Simulation summary

At the r2SCAN level, the CuCo2Nb(110) surface (Fm-3m) (thickness t = 4.1 Å) shows a calculated bandgap of 0.00 eV. According to HSE06, Pb12Mg3Te2S10Se3 (Cm) (dopants close together) has a cell length a of 7.307 Å, a b of 12.65 Å, a c of 17.44 Å and a minimum Te–Te separation of 4.217 Å.